Computed values

PBEsol+D3 run on Ga₇As₅Sb₂ in Cm, No. 8, Te-for-Sb substitution (TeSb) (site 1 of 2), 1 in 6 (remark: doubtful: it includes the strain energy of another functional's geometry) finished: substitution energy = 0.12 eV
LDA run on 1T-TiS₂ in P-3m1, No. 164, F-for-S substitution (FS), 1 in 18 finished: substitution energy = -2.46 eV
PBEsol+D3(BJ) run on (100)-oriented SrCa₂Zn₂ surface in Cmmm, No. 65, 4.4 Å film finished: work function = 2.78 eV
r²SCAN run on MnGa2O4 in I-4, Sn substituting for Ga (site 2 of 2), 1 in 10 (remark: doubtful: the moment doesn't fit the electron count, so bands are partly filled on this k-mesh) finished: net spin moment of the cell = 25.04 μB, largest spin moment on one atom = 4.239 μB
vdW-DF-cx run on MgIr2Sn2 in P-3m1, (11-20) surface, 8.9 Å film finished: theoretical band gap = 0.00 eV
TM run on Y₂NiZn₇ in P-4m2, No. 115, neutral missing Zn atom (VZn) (site 5 of 5), 30-atom cell finished: density of states within about 0.4 eV of the Fermi level = 0.598 states/eV per atom
r²SCAN run on Ag₆Al in C2/m, No. 12, Pt-for-Ag substitution (PtAg) (next to 11 Ag and 1 Al), 1 in 24 finished: density of states within about 0.4 eV of the Fermi level = 0.272 states/eV per atom
HSE run on BaCaPt in P4/nmm, (100) surface, 4.7 Å film (remark: doubtful: it includes the strain energy of another functional's geometry) finished: surface energy = 0.26 J/m²
r²SCAN run on La₄GePTe₂ in P2/m, No. 10 finished: lattice constant a = 7.690 Å, lattice constant b = 4.447 Å, lattice constant c = 7.896 Å
HSE run on LaMoO4 in I41/amd finished: largest spin moment on one atom = 0.525 μB
HSE run on ZnIn₄Ga₅ in P1, No. 1, Ge-for-Ga substitution (GeGa) (site 2 of 5), 1 in 15 finished: density of states within about 0.4 eV of the Fermi level = 0.348 states/eV per atom
HSE run on Sc₂HfZr₃Al₆ in Imm2, No. 44 finished: theoretical band gap = 0.00 eV